Computed values

formula	symmetry	system	functional	remark	result
MoW₃Se₈	-	2D sheet, at the lattice parameters of MoW₃S₈	LAK	-	hole mass (harmonic mean over directions) 0.531 m_e
CdZn3S3Se	R3m	-	PBEsol+D3(BJ)	-	hole mass (harmonic mean over directions) 0.318 m_e
PbHgSe2	R3m	-	GLLB-SC	-	hole mass (harmonic mean over directions) 0.812 m_e
Sc₃InN₄	C2/m	-	GGA-PBEsol	-	hole mass (harmonic mean over directions) 0.420 m_e
WMoO6	P21	-	SCAN	doubtful	hole mass (harmonic mean over directions) 1.624 m_e
In₂AlN₃	P3̄m1	uniaxial strain ε = -2.4% along [112̄0]	GGA-PBEsol	-	hole mass (harmonic mean over directions) 0.627 m_e; energy relative to the unstrained cell 6.042 meV/atom; uniaxial stress, positive in tension -7.224 GPa
InSbSe₃	R3m	under biaxial strain of -1.5% in the (0001) plane	rVV10	-	hole mass (harmonic mean over directions) 0.374 m_e; energy relative to the unstrained cell 3.419 meV/atom; mean in-plane stress, positive in tension -1.360 GPa
SnGe₂O₆	C222	-	r²SCAN	doubtful	hole mass (harmonic mean over directions) 3.664 m_e